DFT results

Al2Se2ClBr [#25], S incorporated on the Br sublattice, biaxially strained by -1.2% in the ordered crystal's own (001) plane, 1 out of 4 by PBE+D4 (remark: doubtful: it includes the strain energy of another functional's geometry) → substitution energy 1.28 eV
WMoTe4 (tungsten molybdenum telluride) [#187], Bi incorporated on the W sublattice, 1-in-4 doping, with -1.6% equibiaxial strain parallel to (0001) by PBE (remark: doubtful: it includes the strain energy of another functional's geometry) → substitution energy 2.44 eV
SiSn [#156], As incorporated on the Sn sublattice (site 4 of 6), substituted fraction x = 1/18 by r²SCAN+D3(BJ) (remark: doubtful: it includes the strain energy of another functional's geometry) → substitution energy 0.47 eV
Zr2AlC MAX phase, P incorporated on the C sublattice, substituted fraction x = 1/8 by PBEsol (remark: doubtful) → substitution energy 0.05 eV